Crystal & Symmetry & Case & Theory & Remark & Result \\
\hline
Ba₃NiSb₂O₉ & P-3m1 & point defect V(Ba)⁰ (site 1 of 2), relative to the pure elements, supercell of 30 atoms & WC & doubtful: it includes the strain energy of another functional's geometry & E_form 9.02 eV \\
Zr₂TiV₆Mn₃ & Immm & - & DFT-r2SCAN & - & ΔHf 0.06 eV atom⁻¹ \\
In5AlN4As2 & P3m1 & Pb substituting for In (site 1 of 5), 1 in 15 & DFT-r2SCAN & - & substitutional energy 0.93 eV \\
indium antimonide (InSb) & - & point defect W(In), 1 in every 16 substituted & DFT-PBEsol & doubtful: the moment doesn't fit the electron count, so bands are partly filled on this k-mesh & total spin moment ms of the cell 1.25 Bohr magnetons; largest on-site spin moment 0.669 Bohr magnetons \\